DFT results

[RPBE] N diffusing along the (10-12)[1-210] STGB of hcp Ru (remark: the same calculation in r2SCAN missed its lab check): segregation energy, E_seg, with respect to the most stable bulk site in Ru (negative for attraction) = -0.97 eV